Task: estimate the DFT-r2SCAN result for Au$_{4}$Cu$_{3}$In (I4/mmm) (uniaxial [100] strain of +2.4%).
Answer: atomic volume 15.8 A^3/atom

Task: estimate the PBEsol+DMFT result for MnCo$_{4}$Al$_{2}$Cd (Pmmm).
Answer: long-time d-shell moment in the paramagnet (maximum over sites) 3.197 Bohr magnetons and maximum instantaneous local moment of a d shell 3.434 Bohr magnetons

Task: estimate the DFT-r2SCAN result for Li$_{2}$HgSiSSe$_{3}$ (Cm).
Answer: E$_{form}$ -0.88 eV per atom

Task: estimate the DFT-PBEsol result for Ti$_{3}$Ta$_{2}$N$_{4}$ (C2/m) (under 4 GPa).
Answer: incompressibility 301 GPa

Task: estimate the DFT-PBEsol result for MnFe$_{3}$Se$_{4}$ (P$\bar{4}$2m) (remark: without LO-TO splitting).
Answer: highest Γ-point phonon frequency 306 cm⁻¹

Task: estimate the rMS-RPBEl result for LuScSi (I4/mmm).
Answer: D(E) averaged from about 0.2 eV below to about 0.2 eV above E$_{F}$ 1.065 states/eV per atom

Task: estimate the HSE03 result for ZrPtSi3 (P2/m).
Answer: D(E) averaged from about 0.2 eV below to about 0.2 eV above E$_{F}$ 0.223 states/eV per atom

Task: estimate the DFT-PBEsol result for BAl$_{4}$P$_{4}$As (I$\bar{4}$).
Answer: C$_{13}$ 69.68 GPa, C$_{33}$ 148.6 GPa, C$_{44}$ 68.68 GPa, Voigt-Reuss-Hill Poisson ratio ν$_{VRH}$ 0.260, Vickers hardness H$_{V}$ from an empirical formula 8.171 GPa and polycrystalline longitudinal elastic wave velocity v$_{l}$ 7.704 km/s